- K4(SO4)Te [Pmc21]: HSE06 calculated band gap 3.33 eV
- HgInS2 [R-3m]: r2SCAN calculated band gap 0.00 eV
- baddeleyite-type TiO2: HSE06 calculated band gap 3.84 eV; vs experiment: TiO2 (phase not stated): band gap = 3.0 eV (bulk)
- Ga4BN5 [P-4m2]: DD-r²SCANH with spin-orbit coupling calculated band gap 3.94 eV
- Mg12TeS11 [Pmmm]: an optimally tuned hybrid with spin-orbit coupling calculated band gap 2.70 eV
- NaY2OF5 [I-4m2]: HSE06 calculated band gap 7.69 eV
- CsDyZnSe3 [Cmcm]: r2SCAN (remark: 4f levels left out) calculated band gap 2.62 eV
- Ta2MoOs [Fm-3m]: r2SCAN calculated band gap 0.00 eV
- WMn2B4 [Immm]: r2SCAN calculated band gap 0.00 eV
- Pb15PdS32 [I4]: HSE06 calculated band gap 0.92 eV
- (H2S)2(As4S4) [P-1]: HSE06 calculated band gap 2.81 eV
- Bi2Ti5Sn17O48 [C2]: r²SCANh calculated band gap 1.89 eV